Compound, Space group, Case, Functional, Remark, Result, measured
HfTe4V, P-3m1, periodic 2/2 multilayer, rVV10, -, bulk modulus B0 34 GPa, -
Sc2HfZrN4, P4/mmm, 1 + 1 superlattice, PET-OMAD-S (machine-learned potential), -, modulus of rigidity (Hill average) 171.6 GPa; modulus of elasticity (Hill average) 410.8 GPa; elastic stiffness constant C11 440.2 GPa; elastic stiffness constant C12 147.0 GPa; elastic stiffness constant C13 84.68 GPa; elastic stiffness constant C33 520.5 GPa, -
Al2NiPdTc2Ti2, P-4m2, periodic 2/2 multilayer, r²SCAN, "doubtful: the average over energy may be far from the value at the Fermi level itself, and can even change the other way", D(E) averaged from about 0.4 eV below to about 0.4 eV above EF 0.267 states/eV per atom, -
ordered LaZr0.5Ti0.5Si, P-4m2, -, BEEF-vdW, doubtful: it includes the strain energy of another functional's geometry, formation enthalpy -0.57 eV/atom, -
BiInP2, R3m, -, RPA@r2SCAN, doubtful: it includes the strain energy of another functional's geometry, formation enthalpy 0.13 eV/atom, -
AsB4P2Sb, Pm, periodic 1/1 multilayer, HSE, -, hole conductivity effective mass (directional harmonic mean) 0.317 m₀, -
BaCaOSnSr, Pmmm, periodic 3/3 multilayer, r²SCAN, -, volume 27.8 Å^3/atom, -
HfSe4V, P-3m1, -, rVV10+SOC, -, calculated band gap 0.00 eV, -
SiGeS4, P21, -, rVV10, -, formation enthalpy -0.58 eV/atom, -
Au3GaSe4, I-42m, -, r2SCAN+D4, -, D(E) averaged from about 0.4 eV below to about 0.4 eV above EF 0.492 states/eV per atom, -
FRb, Cmcm, -, rev-vdW-DF2, -, calculated band gap 5.73 eV, "FRb (phase not stated): band gap 10.3 eV (single crystal, direct)"
AlGaSe3, Pmm2, 2 + 2 superlattice, r²SCAN, -, volume 25.3 Å^3/atom, -